| crystal | symmetry | case | method | remark | electron effective mass m* [m_e] |
|---|---|---|---|---|---|
| monoclinic Mo₂W₂S₇Se | Cm | biaxially strained by +2.4% in the (100) plane | rev-vdW-DF2 | - | 0.66 |
| tetragonal TaYO₄ | P4̄m2 | - | DFT-r2SCAN | doubtful | 0.75 |
| rhombohedral HfAl₂SrO₆ | R32 | at 16 GPa | rVV10 | - | 0.78 |
| tetragonal SnTiSr₂O₆ | P4/mmm | - | DFT-PBEsol | doubtful | 0.64 |
| Mg5STe4 | R3m | - | DFT (LDA) | - | 0.23 |
| tetragonal ScCsTl₂F₆ | I4/m | - | LAK | - | 0.53 |
| tetragonal In₄YN₅ | I4/m | biaxially strained by +0.75% in the (001) plane | DFT (LDA) | - | 0.10 |
| tetragonal SnCdO₂ | P4/nmm | at 1.5 GPa | PBE+D3(BJ) | - | 0.62 |
| monoclinic Li₄Cl₃Br | C2/m | - | PBEsol+D3(BJ) | - | 0.44 |
| monoclinic AlLuLa₂O₆ | C2/m | - | optB88-vdW | - | 0.84 |
| tetragonal ZnCd₂Se₃ | I4̄m2 | (001) in-plane biaxial strain of +3%, no out-of-plane cell relaxation | DFT-PBE | - | 0.05 |
| rhombohedral Zr₂HfLa₄O₁₂ | R3̄ | +1% uniaxial deformation along [112̄0] | DFT-PBE | - | 1.32 |
| cubic ZrHfSn₂O₆ | Fm3̄m | - | DFT-PBEsol | - | 0.24 |
| cubic NbTaLi₂O₆ | Fm3̄m | - | DFT-r2SCAN | doubtful | 0.43 |
| tetragonal TaSbO₅ | I4mm | - | DFT-PBE | - | 0.84 |
| MoSSe | - | 2D sheet, biaxial strain ε∥ = +1% | rSCAN | - | 0.45 |